hybrid DFT (HSE06) predicts that Sc on Hf's site next to Si on Hf's site in monoclinic HfO2 [P21/c] (in its lowest form at each charge) (remark: not checked against measurements) has a lowest principal value of the elastic dipole (positive if it expands the crystal) (charge -1, Fermi level at the valence band top) of -17.4 eV, a middle principal value of the elastic dipole (positive if it expands the crystal) (charge -1, Fermi level at the valence band top) of 1.9 eV and a highest principal value of the elastic dipole (positive if it expands the crystal) (charge -1, Fermi level at the valence band top) of 8.9 eV.